Simulation summary

When Pm3Al [P63/mmc] is calculated with DFT (r2SCAN) (remark: 4f moments left out; the magnetic order is undecided), the largest atomic moment is 0.05 μB, the magnetisation is 0.03 T and the size of the spin polarisation at Fermi level is 7 %.
We ran DFT (r2SCAN) on LiCo2Ni5 [Fmm2] and found that its largest atomic moment is 2.01 μB, its magnetisation is 0.97 T, its size of the spin polarisation at Fermi level is 62 % and its lead of parallel spins over the best other order is 68 meV per magnetic atom.